Simulation summary

formula, case, method, remark, result
Ta(NMe2)5 adsorbed on bare Rh(111), "coverage 1.01 × 10¹⁴ cm⁻², molecular state", r²SCAN+rVV10, "at best metastable, as a reacted form is lower in r2SCAN+rVV10", net Bader charge on the adsorbate 0.09 e; work function change on adsorption -1.93 eV
"1,2,4-triazole adsorbed on α-cristobalite SiO2(101) with 4.9 single silanols per nm²", "coverage 0.61 × 10¹⁴ cm⁻², molecular state", r²SCAN+rVV10, -, net Bader charge on the adsorbate 0.08 e; vacuum level shift on adsorption -0.28 eV
N₂H₄ adsorbed on the clean Si-Co-Si-terminated CoSi₂(111) surface, "coverage 0.91 × 10¹⁴ cm⁻², molecular state", r²SCAN+rVV10, -, net Bader charge on the adsorbate -0.01 e; work function change on adsorption -0.67 eV
NH2 adsorbed on Ru(0001) precovered with 7.9 O per nm², 1.02 nm² cell, rev-vdW-DF2, -, net Bader charge on the adsorbate -0.22 e; work function change on adsorption -0.50 eV; highest harmonic wavenumber of the adsorbate 3411 cm-1
CF₃C(O)O adsorbed on the Cu(111) surface, -, rev-vdW-DF2, -, net Bader charge on the adsorbate -0.68 e; work function change on adsorption (one adsorbate per 0.9 nm²) 0.64 eV; highest harmonic wavenumber of the adsorbate 1559 cm-1
"(3-aminopropyl)triethoxysilane adsorbed on Mo(110), with half a layer of O in threefold hollows (2×1)", "coverage 0.55 × 10¹⁴ cm⁻², molecular state", r²SCAN+rVV10, -, net Bader charge on the adsorbate 0.14 e; work function change on adsorption -0.79 eV
adsorbed AlClI₃ on Al-terminated θ-CuAl₂(001), -, rev-vdW-DF2, "an adsorbate has partly split; some starts fell apart, so it may be short-lived", net Bader charge on the adsorbate -1.64 e; work function change on adsorption (one adsorbate per 1.46 nm²) 0.80 eV; highest harmonic wavenumber of the adsorbate 355 cm-1
"InMe3 adsorbed on fluorinated anatase TiO2(101), with 5.2 terminal F and 5.2 bridging F per nm²", "coverage 0.86 per nm², intact", r²SCAN+rVV10, "the gap nearly closes, so it's sensitive to the cell and method; at best metastable, as a reacted form is lower in r2SCAN+rVV10", net Bader charge on the adsorbate 0.92 e; vacuum level shift on adsorption -2.25 eV; magnitude of the adsorbate's Hirshfeld spin moment 0.98 μB
"H₂O on Si(100)-(2×1) where every dimer carries one OH on one atom and one H on the other, the OH always on the same side of the row", "coverage 0.85 × 10¹⁴ cm⁻², molecular state", r²SCAN+rVV10, -, net Bader charge on the adsorbate 0.00 e; vacuum level shift on adsorption 0.30 eV
HCHO on hydroxylated α-Al₂O₃(0001) with 15.3 bridging OH per nm², "coverage 0.73 × 10¹⁴ cm⁻², molecular state", r²SCAN+rVV10, -, net Bader charge on the adsorbate -0.07 e; vacuum level shift on adsorption 0.20 eV
Ta(NH)I₄* on the N-terminated ε-TaN(101̄1) surface, -, rev-vdW-DF2, -, net Bader charge on the adsorbate -1.08 e; work function change on adsorption (one adsorbate per 1.12 nm²) 0.64 eV; highest harmonic wavenumber of the adsorbate 3294 cm-1
"SiBr₂Cl adsorbed on the ScSi (010) face terminated by scandium and silicon (c axis shortest, b axis longest)", -, rev-vdW-DF2, "the program warned about an electronic state; some starts fell apart, so it may be short-lived", net Bader charge on the adsorbate -1.11 e; work function change on adsorption (one adsorbate per 1.16 nm²) 1.07 eV; highest harmonic wavenumber of the adsorbate 440 cm-1
GaMe3 adsorbed on bare Co(0001), "coverage 1.19 × 10¹⁴ cm⁻², molecular state", r²SCAN+rVV10, "at best metastable, as a reacted form is lower in r2SCAN+rVV10", net Bader charge on the adsorbate -0.22 e; work function change on adsorption -0.52 eV; magnitude of the adsorbate's Hirshfeld spin moment 0.07 μB
"W(CO)6 adsorbed on TiN(111), with a full layer of NH in the places of the next N", "coverage 1.08 per nm², intact", r²SCAN+rVV10, an idealized termination, net Bader charge on the adsorbate -0.16 e; work function change on adsorption 0.61 eV
HfCl₄ adsorbed on single-layer WS₂ without a substrate, "coverage 0.72 × 10¹⁴ cm⁻², molecular state", r²SCAN+rVV10, -, net Bader charge on the adsorbate -0.01 e; vacuum level shift on adsorption 0.04 eV
"CH₃CHC adsorbate on NiSi₂(111), Si-terminated", -, rev-vdW-DF2, -, net Bader charge on the adsorbate -1.78 e; work function change on adsorption (one adsorbate per 1.15 nm²) -0.21 eV; highest harmonic wavenumber of the adsorbate 3002 cm-1